Q: What does r²SCAN+U give for NiCo₂F₆ in P4₂/mnm?
A: The E_f is -2.3 eV/atom.

Q: What does r2SCAN give for Au₆Zn₁₂Sn in R3̄m?
A: The E_f is -0.1 eV/atom.

Task: estimate the r²SCAN+U result for Ba₈CoTi₃Si₈O₃₂ in P4.
Answer: E_f -3.2 eV/atom

Q: What does r2SCAN give for BeAlB in F4̄3m?
A: The E_f is -0.1 eV/atom.

Task: estimate the r²SCAN+rVV10 result for Cs₃Ce₂TbS₆ in C2/m.
Answer: E_f -2.1 eV/atom

Q: What does r2SCAN give for La₄YC₁₀ in Fmmm?
A: The E_f is -0.3 eV/atom.

Q: What does r2SCAN give for KBa₂IO₆ in R3̄?
A: The E_f is -1.9 eV/atom.

Q: What does r2SCAN give for K3Li2RuF9 in P-3m1?
A: The E_f is -2.8 eV/atom.

Task: estimate the r2SCAN result for Pd₄Pt₃P₂ in P1̄.
Answer: E_f -0.4 eV/atom

Q: What does r2SCAN give for Cs₂CeW₃O₁₂ in R3̄m?
A: The E_f is -2.6 eV/atom.

Q: What does r²SCAN+rVV10 give for C₆H₁₇Ag₂N₃O₅S₂ in P2₁?
A: The E_f is -0.5 eV/atom.

Task: estimate the r2SCAN result for BaIr₃Zn₂ in P6/mmm.
Answer: E_f -0.2 eV/atom

Task: estimate the r²SCAN+rVV10 result for CsAgPb2Br6 in R3.
Answer: E_f -1.1 eV/atom

Task: estimate the r2SCAN result for Zr₃Ir₂Pd in Cmmm.
Answer: E_f -0.8 eV/atom

Task: estimate the r2SCAN result for TiRhSi2 in Pnma.
Answer: E_f -0.8 eV/atom

Q: What does r²SCAN+rVV10 give for In₃Sn₂GeTe₆ in C2/m?
A: The E_f is -0.3 eV/atom.

Task: estimate the r²SCAN+rVV10 result for Rb₂PtI₂Cl₄ in I4/mmm.
Answer: E_f -1.3 eV/atom

Q: What does r2SCAN give for Nb₃Ru₄In in R3̄m?
A: The E_f is -0.3 eV/atom.

Task: estimate the r²SCAN+rVV10 result for SrAcAgSe₃ in P2₁/m.
Answer: E_f -1.8 eV/atom

Q: What does r²SCAN+rVV10 give for K3Tl2PaSe6 in C2/m?
A: The E_f is -1.1 eV/atom.

Q: What does r2SCAN give for LaNi₄Cu₈ in I4/mmm?
A: The E_f is -0.1 eV/atom.

Task: estimate the r2SCAN result for Sr5PtAg in P21/m.
Answer: E_f -0.4 eV/atom

Q: What does r2SCAN give for Ba₂Zn₃AlSn₄ in P4̄m2?
A: The E_f is -0.4 eV/atom.

Task: estimate the r²SCAN+rVV10 result for SiP in R3m.
Answer: E_f -0.2 eV/atom
In the lab, SiP (Cmc21) shows a formation enthalpy of -62 kJ/mol (298 K, relative to white phosphorus).

Q: What does r2SCAN give for K₂Cr₂HAsO₁₀ in P3₂?
A: The E_f is -1.8 eV/atom.

Q: What does r2SCAN give for Zr3Nb2Sn3 in P63/mcm?
A: The E_f is -0.5 eV/atom.

Task: estimate the r2SCAN result for BaFeAl₃ in Pm3̄m.
Answer: E_f -0.2 eV/atom

Task: estimate the r²SCAN+rVV10 result for C₁₆H₁₆N₂ in P2₁/c.
Answer: E_f 0.0 eV/atom

Q: What does r2SCAN give for Sc₄NiIr₃ in I4/mmm?
A: The E_f is -1.0 eV/atom.

Q: What does r²SCAN+U give for TlBi2CrO6 in R3?
A: The E_f is -1.4 eV/atom.

Q: What does r²SCAN+rVV10 give for OsCl4 in Cmmm?
A: The E_f is -0.7 eV/atom.
In experiments on OsCl4 (phase not stated), the formation enthalpy is -60.9 kcal/mol (298 K).

Q: What does r2SCAN give for Zr2VNi in P4/mmm?
A: The E_f is -0.2 eV/atom.